DFT results

MS-B86bl run on Zr2SeTe3 in P-3m1, No. 164, nanosheet, 1 layer finished: calculated VBM–CBM gap = 0.0 eV
GGA-PBEsol run on ZrSiSe4 in I4_1/a, No. 88 finished: cell volume per atom = 22 Å3/atom
PBEsol+SOC run on U2SbN2(100) in I4/mmm, No. 139, 7.6 Å film (remark: doubtful) finished: density of states within about 0.2 eV of the Fermi energy = 1.760 states/eV per atom, max. atomic spin moment m_s = 0.775 μ_B, largest absolute orbital contribution to an atom's magnetic moment = 1.126 μ_B
r²SCAN+D3(BJ)-ATM run on beta-gallium selenide in P6_3/mmc, No. 194, substitutional Ti impurity at the Ga site (Ti_Ga), 1 in 16 (remark: doubtful: it includes the strain energy of another functional's geometry) finished: ΔE_sub = 0.5 eV
HSE run on Pt5In(010) in C2/m, No. 12, 8.5 Å film finished: calculated VBM–CBM gap = 0.0 eV
r²SCAN run on TiSn3S6Se2 in R-3m, No. 166 finished: lattice constant a = 7.534 Å, unit-cell edge length c = 17.45 Å
GGA-PBEsol run on Sc2Ni2Se7 in Fd-3m, No. 227 finished: density of states within about 0.4 eV of the Fermi energy = 0.405 states/eV per atom
r²SCAN run on VMo, (001) film, about 12 Å thick ({100} on the underlying cubic axes), with Cr for the outermost Mo (remark: doubtful) finished: calculated VBM–CBM gap = 0.0 eV